DFT results

When one adsorbed N atom on an Os(0001) substrate is calculated with r2SCAN+rVV10, the d<sub>min</sub>(adatom–Os) at the lowest-energy adsorption site is 1.96 Å, the adatom height at the lowest-energy site, relative to the outermost atom of the clean surface is 1.09 Å, the Bader charge at the most stable site is -1.01 e, the abs(μ<sub>spin</sub>) on the adatom (Hirshfeld, lowest site) is 0.00 Bohr magnetons and the ΔE(hcp − fcc) is -0.734 eV.